DFT results

| crystal | symmetry | case | functional | mean atomic volume [Å^3/atom] |
|---|---|---|---|---|
| ordered Hf₀.₅Zr₀.₅NiSi₂ | P4mm | P = 2 GPa | HSE | 14.7 |